Calculated properties

Gd:Hf0.5Zr0.5O2 in the antipolar Pbca phase, 6.25 cation% Gd, with compensating V_O on 1.56% of O sites, Hf15Zr15Gd2O63 SQS supercell, one configuration, matched to the polar phase's (001) plane at -2% biaxial strain, own lowest-energy orientation by r²SCAN+rVV10 -> effective coordination number around Gd 6.4, mean bond length around Gd 2.291 angstrom, effective coordination number around Hf 6.8, mean bond length around Hf 2.133 angstrom, effective coordination number around Zr 6.7, mean bond length around Zr 2.145 angstrom
antipolar orthorhombic (Pbca) HfO2 with Gd on 3.12% of the cation sites and F on 1.56% of the anion sites, stress-free, one quasi-random Hf31GdO63F cell by r²SCAN+rVV10 -> effective coordination number around Gd 7.0, mean bond length around Gd 2.274 angstrom, effective coordination number around Hf 6.8, mean bond length around Hf 2.135 angstrom, effective coordination number around O 3.4, mean bond length around O 2.135 angstrom
Gd:ZrO2 in the antipolar Pbca phase, 6.25 cation% Gd, with compensating V_O on 1.56% of O sites, Zr30Gd2O63 SQS supercell, one configuration, matched to the polar phase's (111) plane at +3% biaxial strain, own lowest-energy orientation by r²SCAN+rVV10 -> effective coordination number around Gd 7.0, mean bond length around Gd 2.357 angstrom, effective coordination number around Zr 6.6, mean bond length around Zr 2.158 angstrom, effective coordination number around O 3.3, mean bond length around O 2.165 angstrom
antipolar orthorhombic (Pbca) ZrO2 with Gd on 6.25% of the cation sites, Sc on 6.25% of the cation sites and compensating vacancies on 3.12% of the O sites, stress-free, one quasi-random Zr28Gd2Sc2O62 cell by r²SCAN+rVV10 -> effective coordination number around Gd 6.9, mean bond length around Gd 2.323 angstrom, effective coordination number around Zr 6.6, mean bond length around Zr 2.142 angstrom, effective coordination number around Sc 6.3, mean bond length around Sc 2.142 angstrom
monoclinic ZrO2 of space group P21/c doped with Gd (3.12% of cation sites) and Ga (3.12% of cation sites), compensated by vacancies on 1.56% of O sites, zero external stress, random alloy modelled by one Zr30GdGaO63 SQS by r²SCAN+rVV10 -> effective coordination number around Gd 6.8, mean bond length around Gd 2.284 angstrom, effective coordination number around Zr 6.6, mean bond length around Zr 2.139 angstrom, effective coordination number around Ga 4.5, mean bond length around Ga 1.956 angstrom
ZrO2 + 12.5 at.% Gd + 12.5 at.% Ta (cation basis), orthorhombic Pbca, antipolar, zero external stress, random alloy modelled by one Zr24Gd4Ta4O64 SQS by r²SCAN+rVV10 -> effective coordination number around Gd 6.8, mean bond length around Gd 2.289 angstrom, effective coordination number around Zr 6.8, mean bond length around Zr 2.152 angstrom, effective coordination number around Ta 6.6, mean bond length around Ta 2.048 angstrom
gadolinium- and silicon-doped Pca2_1 ZrO2 with the two dopants on 6.25% and 3.12% of the cation sites respectively and 1.56% of the O sites vacant for charge compensation, zero external stress, random alloy modelled by one Zr29Gd2SiO63 SQS by r²SCAN+rVV10 -> effective coordination number around Gd 6.7, mean bond length around Gd 2.297 angstrom, effective coordination number around Zr 6.5, mean bond length around Zr 2.139 angstrom, effective coordination number around Si 4.0, mean bond length around Si 1.679 angstrom
antipolar orthorhombic Hf0.5Zr0.5O2 (Pbca) with 3.12 cat.% Y, 3.12 cat.% Gd and charge-compensating oxygen vacancies (1.56% of O sites), zero external stress, random alloy modelled by one Hf15Zr15YGdO63 SQS by r²SCAN+rVV10 -> effective coordination number around Gd 6.0, mean bond length around Gd 2.288 angstrom, effective coordination number around O 3.4, mean bond length around O 2.143 angstrom
antipolar orthorhombic Hf0.5Zr0.5O2 (Pbca) with 12.5 cat.% Gd, 6.25 cat.% Ge and charge-compensating oxygen vacancies (3.12% of O sites), zero external stress, random alloy modelled by one Hf13Zr13Gd4Ge2O62 SQS by r²SCAN+rVV10 -> effective coordination number around Gd 6.8, mean bond length around Gd 2.311 angstrom, effective coordination number around Hf 6.6, mean bond length around Hf 2.128 angstrom, effective coordination number around Zr 6.3, mean bond length around Zr 2.133 angstrom
tetragonal (P42/nmc) ZrO2 with Gd on 12.5% of the cation sites and compensating vacancies on 3.12% of the O sites, clamped to the polar phase's (111) plane at +2% biaxial strain, in its own lowest orientation, one quasi-random Zr28Gd4O62 cell by r²SCAN+rVV10 (remark: the tetragonal cell is distorted, and is tetragonal only on average) -> effective coordination number around Gd 7.6, mean bond length around Gd 2.376 angstrom, effective coordination number around Zr 6.5, mean bond length around Zr 2.153 angstrom, effective coordination number around O 3.4, mean bond length around O 2.173 angstrom
monoclinic P21/c HfO2 with 6.25% cation-site Gd doping and 1.56% of O sites vacant for charge compensation, Hf30Gd2O63 SQS supercell, one configuration, matched to the polar phase's (001) plane at -3% biaxial strain, own lowest-energy orientation by r²SCAN+rVV10 -> effective coordination number around Gd 6.7, mean bond length around Gd 2.258 angstrom, effective coordination number around Hf 6.5, mean bond length around Hf 2.095 angstrom, effective coordination number around O 3.3, mean bond length around O 2.102 angstrom
monoclinic Hf0.5Zr0.5O2 (P21/c) alloyed with Gd and Nb at 12.5% and 12.5% of the metal sites, respectively, zero external stress, random alloy modelled by one Hf12Zr12Gd4Nb4O64 SQS by r²SCAN+rVV10 -> effective coordination number around Gd 6.7, mean bond length around Gd 2.275 angstrom, effective coordination number around Hf 6.7, mean bond length around Hf 2.132 angstrom, effective coordination number around Zr 6.7, mean bond length around Zr 2.142 angstrom